Simulation summary

[rVV10] Bi4GeTe7 (P-3m1, #164), at 6 GPa (remark: without LO-TO splitting): top zone-centre optical mode = 159 cm⁻¹
[DFT-PBE] Cs2O (R-3m), -3% uniaxial strain along [1-100] (remark: without LO-TO splitting): top zone-centre optical mode = 281 cm⁻¹
[DFT-PBE] Ba2ScTaO6 (P4/mmm), -2.4% biaxial strain in the (001) plane (remark: without LO-TO splitting): top zone-centre optical mode = 691 cm⁻¹
[DFT-PBE] Al2CaHfO6 (P4/mmm, #123), at 6 GPa (remark: without LO-TO splitting): top zone-centre optical mode = 848 cm⁻¹